DFT results

* Ca2N2F in C2/c, holes: r2SCAN with spin–orbit coupling (remark: The undoped crystal's own electrons and holes change the coefficient by 10 μV/K or more up to 10²¹ per cm³ at 300 K, up to 10²¹ at 600 K and up to 10²¹ at 900 K, and the second set's often at heavier doping and lower temperature too. Those values, of which some even have their sign reversed, hang on the overlap, and on giving electrons and holes the same relaxation time. r2SCAN can close a real gap. HSE06 gives these bands no gap) Seebeck coefficient (1e+18 cm⁻³ doping, 900 K) -3 μV/K, Seebeck coefficient (1e+19 cm⁻³ doping, 900 K) -3 μV/K, Seebeck coefficient (1e+20 cm⁻³ doping, 900 K) -4 μV/K, Seebeck coefficient (1e+21 cm⁻³ doping, 900 K) -11 μV/K
* tetragonal La₂O₅Se₂Zr₂ in I4/mmm, mobile electrons: HSE06 with spin–orbit coupling Seebeck coefficient (1e+18 cm⁻³ doping, 900 K) -638 μV/K, Seebeck coefficient (1e+19 cm⁻³ doping, 900 K) -440 μV/K, Seebeck coefficient (1e+20 cm⁻³ doping, 900 K) -251 μV/K, Seebeck coefficient (1e+21 cm⁻³ doping, 900 K) -90 μV/K
* cubic Ca₃OSi in Pm3̄m, free holes: r2SCAN with spin–orbit coupling (remark: The undoped crystal's own electrons and holes change the coefficient by 10 μV/K or more up to 10¹⁸ per cm³ at 300 K, up to 10¹⁹ at 600 K and up to 10¹⁹ at 900 K, and the second set's often at heavier doping and lower temperature too. Those values hang on the gap, and on giving electrons and holes the same relaxation time. r2SCAN usually makes a gap too narrow. HSE06 gives these bands a gap of 0.46 eV) Seebeck coefficient (1e+18 cm⁻³ doping, 900 K) 55 μV/K, Seebeck coefficient (1e+19 cm⁻³ doping, 900 K) 141 μV/K, Seebeck coefficient (1e+20 cm⁻³ doping, 900 K) 159 μV/K, Seebeck coefficient (1e+21 cm⁻³ doping, 900 K) 67 μV/K
* tetragonal Ag₃ClCrO₄ in P4/nmm, mobile electrons: r2SCAN with spin–orbit coupling (remark: The undoped crystal's own electrons and holes change the coefficient by 10 μV/K or more up to 10¹⁸ per cm³ at 900 K, and the second set's often at heavier doping and lower temperature too. Those values hang on the gap, and on giving electrons and holes the same relaxation time. r2SCAN usually makes a gap too narrow. HSE06 gives these bands a gap of 2.25 eV) Seebeck coefficient (1e+18 cm⁻³ doping, 900 K) -664 μV/K, Seebeck coefficient (1e+19 cm⁻³ doping, 900 K) -573 μV/K, Seebeck coefficient (1e+20 cm⁻³ doping, 900 K) -377 μV/K, Seebeck coefficient (1e+21 cm⁻³ doping, 900 K) -188 μV/K
* tetragonal BaPdTe in I4₁md, mobile electrons: r2SCAN with spin–orbit coupling (remark: The undoped crystal's own electrons and holes change the coefficient by 10 μV/K or more up to 10¹⁸ per cm³ at 600 K and up to 10¹⁹ at 900 K, and the second set's often at heavier doping and lower temperature too. Those values, of which some even have their sign reversed, hang on the gap, and on giving electrons and holes the same relaxation time. r2SCAN usually makes a gap too narrow. HSE06 gives these bands a gap of 1.08 eV) Seebeck coefficient (1e+18 cm⁻³ doping, 900 K) 119 μV/K, Seebeck coefficient (1e+19 cm⁻³ doping, 900 K) -195 μV/K, Seebeck coefficient (1e+20 cm⁻³ doping, 900 K) -370 μV/K, Seebeck coefficient (1e+21 cm⁻³ doping, 900 K) -192 μV/K
* monoclinic Ag₅F₈In in C2/m, mobile electrons: r2SCAN with spin–orbit coupling (remark: The undoped crystal's own electrons and holes change the coefficient by 10 μV/K or more up to 10¹⁸ per cm³ at 900 K, and the second set's often at heavier doping and lower temperature too. Those values hang on the gap, and on giving electrons and holes the same relaxation time. r2SCAN usually makes a gap too narrow. HSE06 gives these bands a gap of 2.23 eV) Seebeck coefficient (1e+18 cm⁻³ doping, 900 K) -435 μV/K, Seebeck coefficient (1e+19 cm⁻³ doping, 900 K) -342 μV/K, Seebeck coefficient (1e+20 cm⁻³ doping, 900 K) -164 μV/K
* tetragonal FP₅Sr₈ in I4̄, mobile electrons: r2SCAN with spin–orbit coupling Seebeck coefficient (1e+18 cm⁻³ doping, 900 K) -553 μV/K, Seebeck coefficient (1e+19 cm⁻³ doping, 900 K) -357 μV/K, Seebeck coefficient (1e+20 cm⁻³ doping, 900 K) -178 μV/K, Seebeck coefficient (1e+21 cm⁻³ doping, 900 K) -51 μV/K
* monoclinic PON (phosphorus oxynitride) in Cc, free holes: r2SCAN with spin–orbit coupling Seebeck coefficient (1e+18 cm⁻³ doping, 900 K) 764 μV/K, Seebeck coefficient (1e+19 cm⁻³ doping, 900 K) 566 μV/K, Seebeck coefficient (1e+20 cm⁻³ doping, 900 K) 370 μV/K, Seebeck coefficient (1e+21 cm⁻³ doping, 900 K) 190 μV/K
* orthorhombic Br₄Li₂Mg in Cmmm, mobile electrons: r2SCAN with spin–orbit coupling Seebeck coefficient (1e+18 cm⁻³ doping, 900 K) -497 μV/K, Seebeck coefficient (1e+19 cm⁻³ doping, 900 K) -301 μV/K, Seebeck coefficient (1e+20 cm⁻³ doping, 900 K) -130 μV/K
* orthorhombic Cd₂MgO₄Zn in Imma, free holes: r2SCAN with spin–orbit coupling (remark: The undoped crystal's own electrons and holes change the coefficient by 10 μV/K or more up to 10¹⁸ per cm³ at 900 K, and the second set's often at heavier doping and lower temperature too. Those values hang on the gap, and on giving electrons and holes the same relaxation time. r2SCAN usually makes a gap too narrow. HSE06 gives these bands a gap of 1.92 eV) Seebeck coefficient (1e+18 cm⁻³ doping, 900 K) 570 μV/K, Seebeck coefficient (1e+19 cm⁻³ doping, 900 K) 629 μV/K, Seebeck coefficient (1e+20 cm⁻³ doping, 900 K) 434 μV/K, Seebeck coefficient (1e+21 cm⁻³ doping, 900 K) 238 μV/K
* Ba2Sn3O8 in C2/m, holes: r2SCAN with spin–orbit coupling Seebeck coefficient (1e+18 cm⁻³ doping, 900 K) 779 μV/K, Seebeck coefficient (1e+19 cm⁻³ doping, 900 K) 580 μV/K, Seebeck coefficient (1e+20 cm⁻³ doping, 900 K) 383 μV/K, Seebeck coefficient (1e+21 cm⁻³ doping, 900 K) 190 μV/K
* hexagonal Ge₃O₉Sb₂ in P6₃/m, mobile electrons: HSE06 with spin–orbit coupling Seebeck coefficient (1e+18 cm⁻³ doping, 900 K) -702 μV/K, Seebeck coefficient (1e+19 cm⁻³ doping, 900 K) -503 μV/K, Seebeck coefficient (1e+20 cm⁻³ doping, 900 K) -306 μV/K, Seebeck coefficient (1e+21 cm⁻³ doping, 900 K) -113 μV/K
* Cu2GaBSe4 in I-4, electrons: HSE06 with spin–orbit coupling Seebeck coefficient (1e+18 cm⁻³ doping, 900 K) -462 μV/K, Seebeck coefficient (1e+19 cm⁻³ doping, 900 K) -278 μV/K, Seebeck coefficient (1e+20 cm⁻³ doping, 900 K) -159 μV/K
* grumiplucite (Bi₂HgS₄) in C2/m, mobile electrons: r2SCAN with spin–orbit coupling (remark: The undoped crystal's own electrons and holes change the coefficient by 10 μV/K or more up to 10¹⁸ per cm³ at 900 K, and the second set's often at heavier doping and lower temperature too. Those values hang on the gap, and on giving electrons and holes the same relaxation time. r2SCAN usually makes a gap too narrow. HSE06 gives these bands a gap of 1.35 eV) Seebeck coefficient (1e+18 cm⁻³ doping, 900 K) -529 μV/K, Seebeck coefficient (1e+19 cm⁻³ doping, 900 K) -352 μV/K, Seebeck coefficient (1e+20 cm⁻³ doping, 900 K) -177 μV/K, Seebeck coefficient (1e+21 cm⁻³ doping, 900 K) -48 μV/K
* tetragonal Ga₂SeSi in I4̄2d, mobile electrons: HSE06 with spin–orbit coupling Seebeck coefficient (1e+18 cm⁻³ doping, 900 K) -664 μV/K, Seebeck coefficient (1e+19 cm⁻³ doping, 900 K) -466 μV/K, Seebeck coefficient (1e+20 cm⁻³ doping, 900 K) -277 μV/K, Seebeck coefficient (1e+21 cm⁻³ doping, 900 K) -125 μV/K
* orthorhombic ordered Hg₀.₅Zn₀.₅Se in Pmn2₁, free holes: r2SCAN with spin–orbit coupling (remark: The undoped crystal's own electrons and holes change the coefficient by 10 μV/K or more up to 10¹⁸ per cm³ at 600 K and up to 10¹⁹ at 900 K, and the second set's often at heavier doping and lower temperature too. Those values, of which some even have their sign reversed, hang on the gap, and on giving electrons and holes the same relaxation time. r2SCAN usually makes a gap too narrow. HSE06 gives these bands a gap of 0.81 eV) Seebeck coefficient (1e+18 cm⁻³ doping, 900 K) -129 μV/K, Seebeck coefficient (1e+19 cm⁻³ doping, 900 K) 226 μV/K, Seebeck coefficient (1e+20 cm⁻³ doping, 900 K) 223 μV/K, Seebeck coefficient (1e+21 cm⁻³ doping, 900 K) 99 μV/K
* tetragonal B₂Rh₅Sc₂Si in P4/mbm, free holes: HSE06 with spin–orbit coupling Seebeck coefficient (1e+18 cm⁻³ doping, 900 K) -25 μV/K, Seebeck coefficient (1e+19 cm⁻³ doping, 900 K) -25 μV/K, Seebeck coefficient (1e+20 cm⁻³ doping, 900 K) -26 μV/K, Seebeck coefficient (1e+21 cm⁻³ doping, 900 K) -32 μV/K
* rhombohedral Bi₃LuO₆ in R3̄, free holes: HSE06 with spin–orbit coupling Seebeck coefficient (1e+18 cm⁻³ doping, 900 K) 777 μV/K, Seebeck coefficient (1e+19 cm⁻³ doping, 900 K) 579 μV/K, Seebeck coefficient (1e+20 cm⁻³ doping, 900 K) 381 μV/K, Seebeck coefficient (1e+21 cm⁻³ doping, 900 K) 186 μV/K
* orthorhombic AgCaO₄V in Pnma, free holes: HSE06 with spin–orbit coupling Seebeck coefficient (1e+18 cm⁻³ doping, 900 K) 812 μV/K, Seebeck coefficient (1e+19 cm⁻³ doping, 900 K) 613 μV/K, Seebeck coefficient (1e+20 cm⁻³ doping, 900 K) 415 μV/K, Seebeck coefficient (1e+21 cm⁻³ doping, 900 K) 217 μV/K
* monoclinic SeS (selenium monosulfide) in C2, mobile electrons: HSE06 with spin–orbit coupling Seebeck coefficient (1e+18 cm⁻³ doping, 900 K) -754 μV/K, Seebeck coefficient (1e+19 cm⁻³ doping, 900 K) -556 μV/K, Seebeck coefficient (1e+20 cm⁻³ doping, 900 K) -359 μV/K, Seebeck coefficient (1e+21 cm⁻³ doping, 900 K) -175 μV/K
* tetragonal AgAlGeSe₄ in I4̄, free holes: r2SCAN with spin–orbit coupling Seebeck coefficient (1e+18 cm⁻³ doping, 900 K) 805 μV/K, Seebeck coefficient (1e+19 cm⁻³ doping, 900 K) 607 μV/K, Seebeck coefficient (1e+20 cm⁻³ doping, 900 K) 409 μV/K, Seebeck coefficient (1e+21 cm⁻³ doping, 900 K) 210 μV/K
* monoclinic Br₃NbSe in P2/c, mobile electrons: HSE06 with spin–orbit coupling Seebeck coefficient (1e+18 cm⁻³ doping, 900 K) -722 μV/K, Seebeck coefficient (1e+19 cm⁻³ doping, 900 K) -524 μV/K, Seebeck coefficient (1e+20 cm⁻³ doping, 900 K) -327 μV/K, Seebeck coefficient (1e+21 cm⁻³ doping, 900 K) -134 μV/K
* berlinite-type boron phosphate, mobile electrons: HSE06 with spin–orbit coupling Seebeck coefficient (1e+18 cm⁻³ doping, 900 K) -559 μV/K, Seebeck coefficient (1e+19 cm⁻³ doping, 900 K) -362 μV/K, Seebeck coefficient (1e+20 cm⁻³ doping, 900 K) -176 μV/K
* monoclinic Cd₂Mg₂Se₃Te in C2, free holes: HSE06 with spin–orbit coupling Seebeck coefficient (1e+18 cm⁻³ doping, 900 K) 710 μV/K, Seebeck coefficient (1e+19 cm⁻³ doping, 900 K) 512 μV/K, Seebeck coefficient (1e+20 cm⁻³ doping, 900 K) 317 μV/K, Seebeck coefficient (1e+21 cm⁻³ doping, 900 K) 143 μV/K